{"formula": "HfZrO4", "sg": "Pc", "case": "Cu on Hf's site, polar orthorhombic phase, Hf and Zr in alternate (001) planes, charge -1, spin 1, about C1 symmetry, nucleus: Cu with 5 O at 1.93 to 2.09 Å, part of the defect and with the most spin", "xc": "PBEsol on HSE06 geometries", "remark": "not checked against measurements", "e²Qq/h for ⁶³Cu [MHz]": -13.2}
{"formula": "α-quartz SiO2", "sg": "P3_221", "case": "copper in an interstitial position neighboring a carbon-on-silicon substitution, charge +2, spin 1/2, about C1 symmetry, nucleus: Cu with 3 O at 1.80 to 2.14 Å and 1 Si at 2.61 Å, part of the defect and with the most spin", "xc": "r2SCAN on HSE06 geometries", "remark": "not checked against measurements", "e²Qq/h for ⁶³Cu [MHz]": 45.4}
{"formula": "C", "sg": "Fd-3m", "case": "Cu on C's site, charge -1, spin 1, about C2v symmetry, nucleus: Cu with 8 C at 1.76 to 2.49 Å, part of the defect and with the most spin", "xc": "DD-PBE0 on HSE06 geometries", "remark": "not checked against measurements", "e²Qq/h for ⁶³Cu [MHz]": 108}
{"formula": "beta-Ga2O3", "sg": "C2/m", "case": "copper-on-gallium substitution, charge +1, spin 3/2, on the Ga site with 6 O at a mean 2.00 Å, about Cs symmetry, nucleus: Cu with 6 O at 1.94 to 2.03 Å, part of the defect and with the most spin", "xc": "HSE06 hybrid DFT", "remark": "not checked against measurements", "e²Qq/h for ⁶³Cu [MHz]": -13.1, "asymmetry of the EFG tensor": 0.18}
{"formula": "wurtzite ZnO", "sg": "P63mc", "case": "Cu on Zn's site next to a vacancy of O, charge +2, spin 1/2, about Cs symmetry, nucleus: Cu with 3 O at 1.85 to 1.89 Å, part of the defect and with the most spin", "xc": "HSE06 hybrid DFT", "remark": "not checked against measurements", "e²Qq/h for ⁶³Cu [MHz]": 42.3, "asymmetry of the EFG tensor": 0.75}
{"formula": "alpha-Al2O3", "sg": "R-3c", "case": "interstitial Cu, charge +3, spin 1, about S6 symmetry, nucleus: Cu with 6 O at 1.92 Å, part of the defect and with the most spin", "xc": "DD-PBE0 on HSE06 geometries", "remark": "not checked against measurements", "e²Qq/h for ⁶³Cu [MHz]": 0.34}
{"formula": "4H-SiC", "case": "copper-on-silicon substitution, 4H polytype, charge +1, spin 1, on the hexagonal site of Si, about C1 symmetry, nucleus: Cu with 4 C at 2.00 to 2.02 Å, part of the defect, 2.01 Å from the atom with the most spin", "xc": "HSE06 hybrid DFT", "remark": "not checked against measurements", "e²Qq/h for ⁶³Cu [MHz]": -42.8, "asymmetry of the EFG tensor": 0.52}
{"formula": "Si2N2O", "sg": "Cmc2_1", "case": "copper-on-silicon substitution, charge -1, spin 1, about C1 symmetry, nucleus: Cu with 1 O at 1.82 Å and 3 N at 1.87 to 1.91 Å, part of the defect and with the most spin", "xc": "HSE06 hybrid DFT", "remark": "not checked against measurements", "e²Qq/h for ⁶³Cu [MHz]": -50.1, "asymmetry of the EFG tensor": 0.62}
{"formula": "wurtzite GaN", "sg": "P63mc", "case": "Cu on Ga's site, charge -1, spin 1/2, about Cs symmetry, nucleus: Cu with 4 N at 1.96 to 2.05 Å, part of the defect and with the most spin", "xc": "r2SCAN on HSE06 geometries", "remark": "not checked against measurements", "e²Qq/h for ⁶³Cu [MHz]": -127}
{"formula": "monoclinic ZrO2", "sg": "P2_1/c", "case": "copper-on-zirconium substitution, charge +2, spin 3/2, about C1 symmetry, nucleus: Cu with 4 O at 1.80 to 1.84 Å, part of the defect, 1.84 Å from the atom with the most spin", "xc": "HSE06 hybrid DFT", "remark": "not checked against measurements; a lower, rearranged state exists; the ground state is unsure", "e²Qq/h for ⁶³Cu [MHz]": 96.0, "asymmetry of the EFG tensor": 0.20}
{"formula": "rutile (TiO2)", "case": "copper-on-titanium substitution, charge -2, spin 1/2, about C2h symmetry, nucleus: Cu with 6 O at 1.97 to 2.10 Å, part of the defect and with the most spin", "xc": "r2SCAN on HSE06 geometries", "remark": "not checked against measurements", "e²Qq/h for ⁶³Cu [MHz]": -110}